Simulation summary

Compound & Space group & Functional & Magnetic moment [μB per atom] \\
\hline
ScTaC$_2$ & #194 & r2SCAN & 0.0 \\
K$_3$AuSe$_2$ & #167 & HSE06 & 0.0 \\
TlLa$_2$Cl$_7$ & #1 & HSE06 & 0.0 \\
HfZr$_2$Ir$_3$Sb$_3$ & #156 & r2SCAN & 0.0 \\
monoclinic CuF2 & P21/c & r2SCAN+D4 & 0.0 \\
Rb$_4$V$_2$O$_7$ & #12 & r2SCAN+rVV10 & 0.0 \\
CeNiSn & #216 & PBE & 0.0 \\
Ca$_2$ScIr$_2$ & #71 & r2SCAN & 0.0 \\
nickel(III) phosphate & Cmcm & r2SCAN+rVV10 & 0.2 \\
Li$_2$La$_2$Sb$_3$As & #99 & r2SCAN+rVV10 & 0.0 \\
KMgTlSb2 & I-4m2 & HSEsol & 0.0 \\
NbBe$_{12}$ & #139 & r2SCAN & 0.0 \\
ScFeCo & #74 & PBE & 0.9 \\
YBiSe$_3$ & #36 & LDA & 0.0 \\
SrBiRuO$_6$ & #162 & r2SCAN & 0.0 \\
K3Cu4F12 & P4/mmm & r2SCAN & 0.0 \\